DFT results

* I$_2$MoP$_2$W (Pmc2$_1$, #26): optB86b-vdW volume 22.1 Å³/atom
* Al$_{4}$P$_{3}$As (R3m): DFT-PBE volume 21.5 Å³/atom
* GaAlO3 (R3c): DFT-PBE volume 9.4 Å³/atom
* W3Mo (Cmmm): EAM (force field) volume 15.8 Å³/atom
* PdPtSi$_{2}$ (Pmc2$_{1}$): DFT (r2SCAN) volume 15.0 Å³/atom
* SnNi$_{2}$Ru$_{2}$GeSi$_{2}$ (Pm): DFT-PBE volume 14.7 Å³/atom
* WSSe (R3m): PBE+D3(BJ) volume 18.5 Å³/atom
* Sn3SSe5 (Cm): PBE+D3(BJ) volume 25.0 Å³/atom
* CuAu-ordered AlGaN2 (P-4m2): SevenNet-l3i5+D3(BJ) (machine-learned potential) volume 10.9 Å³/atom
* Na$_{3}$I$_{2}$Cl (C2/c): DFT-PBEsol volume 29.2 Å³/atom
* RhRu$_{2}$ (C2/c): DFT (LDA) volume 13.1 Å³/atom
* Nb$_{2}$TaK$_{3}$O$_{9}$ (Cmmm): DFT-PBEsol volume 12.7 Å³/atom
* Ca$_{4}$Te$_{3}$Se (Pm$\bar{3}$m): DFT-PBEsol volume 29.9 Å³/atom
* Mo2As2O (R-3m): DFT-PBEsol volume 19.6 Å³/atom
* TaGeSi (P3$_{2}$12): DFT-PBEsol volume 15.1 Å³/atom
* Al$_{3}$Co (Pm$\bar{3}$m): DFT-PBEsol volume 13.4 Å³/atom